{"formula": "Li2CuAuO4", "sg": "P42/mnm", "xc": "DD-r2SCANH with spin-orbit coupling", "calculated bandgap energy [eV]": 2.4}
{"formula": "BiIrSe", "sg": "P-3m1, No. 164", "xc": "r2SCAN+rVV10", "calculated bandgap energy [eV]": 0.0}
{"formula": "CoTiTe2", "sg": "Cmce, No. 64", "xc": "r2SCAN+rVV10", "calculated bandgap energy [eV]": 0.0}
{"formula": "Cs2AlH2(BH4)", "sg": "Cmcm", "xc": "HSE06", "calculated bandgap energy [eV]": 1.3}
{"formula": "Pb2CdF6", "sg": "P31c, No. 159", "xc": "HSE06", "calculated bandgap energy [eV]": 5.5}
{"formula": "CsAu(CN)2", "sg": "R-3m, No. 166", "xc": "HSE06", "calculated bandgap energy [eV]": 5.0}
{"formula": "Li4Ba3Cu2S6", "sg": "I4/mmm, No. 139", "xc": "HSE06", "calculated bandgap energy [eV]": 1.8}
{"formula": "Ba5O3I4", "sg": "Imm2, No. 44", "xc": "HSE06", "calculated bandgap energy [eV]": 3.7}